DFT results

elementary step HCHO* ⟶ HCO* + H* on a Ru(0001) surface precovered with 2,3-dimethylbutadiene at 1.3 nm⁻², 1.59 nm² cell, dmbd: 2,3-dimethylbutadiene by r²SCAN+rVV10//rev-vdW-DF2 (remark: the same calculation in rev-vdW-DF2 missed its lab check on clean surfaces' barriers; any barrier to entering the layer is left out) => transition-state energy relative to the gas-phase reactant -1.55 eV
reaction Mo(CH2CHCH2)Cp(CO)2* → Mo(CH2CHCH2)(CO)2* + (Cp)* on Mo(110) precovered with 4.6 O per nm², 1.75 nm² surface supercell by optB88-vdW//rev-vdW-DF2 (remark: the same calculation in rev-vdW-DF2 missed its lab check on clean surfaces' barriers; the barrier may be too high, as the path starts above the reactants' lowest state; any barrier to entering the layer is left out; DFT didn't follow the whole path) => transition-state energy relative to the gas-phase reactant -2.22 eV
reaction Rh(EtCp)(cod)* → Rh(cod)* + (EtCp)* on Rh(211) precovered with 7.9 O per nm², 1.78 nm² cell, cod: 1,5-cyclooctadiene by RPBE//rev-vdW-DF2 (remark: any barrier to entering the layer is left out) => transition-state energy relative to the gas-phase reactant 1.70 eV